* Cu1 Li1 S4 Si1 Sr1 [#7], (010) face: r2SCAN VBM depth below vacuum 4.5 eV
* O26 Sn7 Ti6 [#113], (001) face: r2SCAN VBM depth below vacuum 6.0 eV
* B1 Ho1 O3 [#167], (10$\bar{1}$4) face: r2SCAN (remark: 4f levels left out) VBM depth below vacuum 6.2 eV
* O8 Sr1 Te3 [#84], (110) face: r2SCAN+rVV10 VBM depth below vacuum 5.1 eV
* Ir2 Sb2 Ta1 Y1 [#31], (010) face: r2SCAN VBM depth below vacuum 3.4 eV
* Ga2 O5 Sr2 [#61], (100) face: r2SCAN VBM depth below vacuum 4.9 eV
* Br3 Sc1 [#148], (0001) face: r2SCAN+rVV10 VBM depth below vacuum 7.5 eV
* Cu2 Hg1 S4 Ti1 [#111], (100) face: r2SCAN VBM depth below vacuum 5.1 eV
* Ge1 O4 V2 [#227], (111) face: r2SCAN+U VBM depth below vacuum 4.0 eV
* As1 Ga7 N8 [#8], (100) face: r2SCAN+rVV10 VBM depth below vacuum 5.7 eV
* AgCdInS3 [Cm], (010) surface: r2SCAN+rVV10 VBM depth below vacuum 6.1 eV
* Be1 Se2 Zn1 [#122], (102) face: r2SCAN VBM depth below vacuum 6.1 eV
* LaAcAl2O6 [Fm-3m], (110) surface: r2SCAN VBM depth below vacuum 6.2 eV
* Bi2 Ge1 S4 [#166], (0001) face: r2SCAN+D4 VBM depth below vacuum 6.3 eV
* stannite-type Cu$_2$ZnSiS$_4$, (001) face: r2SCAN VBM depth below vacuum 4.9 eV
* Cd2Te3O8 [C2/c], (001) surface: r2SCAN VBM depth below vacuum 6.5 eV
* Hg1 Mg2 Se4 Zn1 [#121], (102) face: r2SCAN+rVV10 VBM depth below vacuum 6.1 eV
* patronite VS$_4$ [#15], (011) face: r2SCAN VBM depth below vacuum 5.3 eV
* Ba6 Co1 O18 Sc2 Ta3 [#166], (10$\bar{1}$4) face, no spin: r2SCAN+rVV10 VBM depth below vacuum 3.9 eV
* Zn(OH)2·H2O [Cc], (010) surface: r2SCAN VBM depth below vacuum 6.3 eV
* Ga1 O1 [#41], (100) face: r2SCAN VBM depth below vacuum 6.2 eV
* Mg1 O8 P2 Ti1 [#12], (11$\bar{2}$) face: r2SCAN VBM depth below vacuum 7.5 eV
* Cl2 F3 Li1 Mo1 O1 [#2], (001) face: r2SCAN+rVV10 VBM depth below vacuum 8.1 eV
* Bi1 Cu3 La3 Sb3 [#5], (20$\bar{1}$) face: r2SCAN VBM depth below vacuum 3.3 eV
* Rb2SnBr2F2 [Pnma], (010) surface: r2SCAN+rVV10 VBM depth below vacuum 5.8 eV
* Be2 S1 Se1 [#122], (102) face: r2SCAN VBM depth below vacuum 6.5 eV
* orthorhombic Ga$_2$Se$_3$ [#44], (130) face: r2SCAN+rVV10 VBM depth below vacuum 6.3 eV
* O4 Sb1 Sc1 [#65], (010) face: r2SCAN VBM depth below vacuum 7.7 eV
* wurtzite ZnS, (11$\bar{2}$0) face: r2SCAN VBM depth below vacuum 6.4 eV; vs expt.: ZnS (phase not stated): ionisation energy 7.5 eV
* Al2 Sb1 Te1 [#164], (0001) face: r2SCAN+rVV10 VBM depth below vacuum 4.7 eV
* Ni4V2O9 [P-3c1], (10-14) surface: r2SCAN+U VBM depth below vacuum 6.3 eV
* Nb1 Se3 Tl1 [#62], (001) face: r2SCAN+rVV10 VBM depth below vacuum 5.3 eV